Simulation summary

crystal, symmetry, method, B_0 [GPa]
LiAgScAlSe4, I-4, vdW-DF-cx, 42
Al2Te2S3, C2/m, r²SCAN+D3(BJ), 22
Ta3Mo2Rh, P4/mmm, DFT (PBEsol), 247
LaIrSbO6, P312, MACE-MPA-0 (machine-learned potential), 130
AgSnSb, P3m1, rVV10, 50
Ba3CaAg4Se2Te2F4, I4mm, SevenNet-l3i5 (machine-learned potential), 42
Hf3TiP4, P3m1, DFT (PBEsol), 153
La2Al4SnSi3, Amm2, HSE06 hybrid DFT, 74
NbMo5, C2/m, r2SCAN meta-GGA, 257
MnFe3Co, Cmmm, DFT (PBEsol), 231
TiRuIr2O8, Imm2, r2SCAN meta-GGA, 279
Rb4K4Ag4AsP3, Cm, PET-OMAD-S+D3(BJ) (machine-learned potential), 28
Pd8In, I4/mmm, DFT (PBEsol), 191
NbVInC, P-3m1, DFT (PBEsol), 160
CrIr5, Amm2, PET-OMat-S (machine-learned potential), 331
Sr2MgS2I2, I4/mmm, r2SCAN meta-GGA, 37